DFT results

## amorphous SiO2 with 4.1 OH per nm², reaction [CHO2]* + Ru(EtCp)2 → EtCp* + [CHO2]Ru(EtCp) (Ru(EtCp)2 = bis(ethylcyclopentadienyl)ruthenium) at a full inhibitor layer of HCOOH (bound by HCOOH + OH* → CHO2* + H2O; 4.1 per nm²), less one molecule per cell,, 1.45 nm² cell
optB88-vdW//r2SCAN+rVV10 results
remark: not checked against measurements; from a constrained structure, not a true saddle; one patch of a glass that a learned potential made; the constraint may raise the top; the slab has a lower form
ΔE‡ relative to the separated reactants: 2.25 eV
activation barrier relative to the adsorbed state: 3.28 eV